Computed values

When In6WO12 (R-3) is calculated with PBE, the m_e* is 0.25 mₑ.
When ZrNbO4 (P-4m2) ((001) biaxial strain, ε = -0.75%) is calculated with r2SCAN, the strain energy per atom is 2.491 meV/atom and the mean in-plane normal stress in the tension-positive convention is -4.596 GPa.
When ordered Ge0.5Si0.5CrS3 (R3) is calculated with HSE06 (remark: not the ground state), the theoretical E_g is 1.8 eV.
We ran vdW-DF-C09 on CuBiBr2I2 (P2/m) and found that its m_e* is 0.52 mₑ.